Formula; Space group; Case; Functional; Remark; Result
orthorhombic Cs2Hg3Te4; Ibam; -; an optimally tuned hybrid with spin-orbit coupling; -; calculated bandgap 2.1 eV
rhombohedral Rb3YBr6; R3; -; r²SCAN0; -; calculated bandgap 6.7 eV
hexagonal Ho3FeAl3Si2; P-62m; -; PBE; -; atomic volume 19 Å³ per atom
rhombohedral Ca2MgNi7B2; R3m; -; r2SCAN; -; atomic volume 12 Å³ per atom
cubic LiCoFe4O8; F-43m; -; r²SCAN+U; -; "density 4.71 g/cm³; density of states at the Fermi level 0.29 per eV per atom"
orthorhombic LiScTiO4; Pmc21; -; r2SCAN; -; heat of formation -3.3 eV atom⁻¹
orthorhombic Rb3TaS4; Pnma; -; HSE06; -; "calculated Eg^dir 3.85 eV; calculated energy gap including spin-orbit interaction 3.83 eV; density 3.52 g/cm³; energy relative to competing phases -205 meV atom⁻¹"
tetragonal TiFe2Ge2; I4/mmm; -; r2SCAN; -; B0 140 GPa
rhombohedral Li3LuO3; R-3c; -; r2SCAN; -; "density 4.98 g/cm³; energy relative to competing phases 103 meV atom⁻¹; cohesion energy 5.08 eV atom⁻¹"
monoclinic Gd2Ir11B4; C2/m; -; r2SCAN; -; "site magnetic moment (max.) 7.09 Bohr magnetons; magnetic polarization J 0.69 T; Fermi-level spin polarization magnitude 11 %; energy of the lowest non-ferromagnetic order relative to the ferromagnetic state 1 meV per magnetic atom"
CsKFe2S4; P2/c; -; r2SCAN; -; "site magnetic moment (max.) 3.28 Bohr magnetons; magnetic polarization J 0.00 T; energy of the lowest non-ferromagnetic order relative to the ferromagnetic state -577 meV per magnetic atom"
Rb2CuInCl6; Fm-3m; -; r²SCAN+rVV10, harmonic; -; "softest optical mode frequency at the Γ point (r2SCAN, negative for an unstable mode) 7 cm⁻¹; r2SCAN frequency of the highest-lying Γ phonon before the LO-TO correction 289 cm⁻¹; lowest cell-doubling phonon frequency (r2SCAN, negative if imaginary) 14 cm⁻¹; phonon ω_min (r2SCAN, negative if imaginary, else 0) 0 cm⁻¹; maximum phonon wavenumber at the r2SCAN level 304 cm⁻¹; mean phonon wavenumber at the r²SCAN level 119 cm⁻¹"
trigonal Mn3Si2O5(OH)4; P31m; -; r²SCAN+U+rVV10; -; "density 3.27 g/cm³; energy relative to competing phases 26 meV atom⁻¹"
cubic NiIrBe2; Fm-3m; -; r2SCAN; -; B0 233 GPa
delafossite copper(I) gallium oxide; -; -; r²SCANh; -; heat of formation -1.5 eV atom⁻¹
monoclinic Tl2Ni(PO4)(OH); P21; -; r2SCAN; the magnetic order is undecided; "site magnetic moment (max.) 1.64 Bohr magnetons; magnetic polarization J 0.15 T; energy of the lowest non-ferromagnetic order relative to the ferromagnetic state 0.0 meV per magnetic atom"
Mo2ClF5; I41md; -; r²SCAN+U; -; "site magnetic moment (max.) 1.73 Bohr magnetons; magnetic polarization J 0.00 T; energy of the lowest non-ferromagnetic order relative to the ferromagnetic state -23 meV per magnetic atom"
scheelite-type rubidium perrhenate; -; -; HSE06; -; calculated bandgap 5.6 eV
Se6Br3Cl; P1; gap: HSE06, wavelength: 589, thickness: 500; r²SCAN+D4; -; calculated Kane energy EP of the lowest direct interband transition 0.04 eV
cubic Cs2TlAcI6; Fm-3m; -; HSEsol; -; "calculated Eg^dir 3.76 eV; calculated energy gap including spin-orbit interaction 3.40 eV; density 4.38 g/cm³; energy relative to competing phases 90 meV atom⁻¹"
monoclinic BiCdO2Cl; P21/m; -; r²SCAN+rVV10; -; calculated bandgap 3.5 eV
monoclinic AuPS4; C2/c; -; r²SCAN+rVV10; -; "density 3.85 g/cm³; cohesion energy 3.46 eV atom⁻¹"
cubic NaEuTa2O6; Fm-3m; -; r2SCAN; -; "density 8.30 g/cm³; energy relative to competing phases 15 meV atom⁻¹; cohesion energy 6.64 eV atom⁻¹; density of states at the Fermi level 0.19 per eV per atom"
AcBiNi2O6; R3; -; r²SCAN+U; -; atomic volume 13 Å³ per atom
monoclinic Fe3CoAs4; P21/m; -; r2SCAN; -; heat of formation -0.1 eV atom⁻¹
hexagonal ordered Zr1.5Ti1.5BS2; P-6m2; -; r2SCAN; -; atomic volume 15 Å³ per atom
hexagonal MnV2N3; P-62m; -; r2SCAN; -; "site magnetic moment (max.) 2.53 Bohr magnetons; magnetic polarization J 0.43 T; Fermi-level spin polarization magnitude 53 %; energy of the lowest non-ferromagnetic order relative to the ferromagnetic state 62 meV per magnetic atom"
orthorhombic W2Ni2OsSi; Cmcm; -; r2SCAN; -; "density 15.09 g/cm³; cohesion energy 6.55 eV atom⁻¹; density of states at the Fermi level 0.613 per eV per atom"
hexagonal MgW3N6; P63/mmc; -; r2SCAN; -; atomic volume 10 Å³ per atom
tetragonal Na2In3; P4/m; -; r2SCAN; -; B0 28 GPa
orthorhombic BiSb (bismuth antimonide); Pnma; -; HSE06; -; calculated bandgap 0.1 eV
orthorhombic Rb2LiVS4; Fddd; -; DD-r²SCANH with spin-orbit coupling; -; DD-r²SCANH Eg(min. direct) − Eg(fundamental) 0.00 eV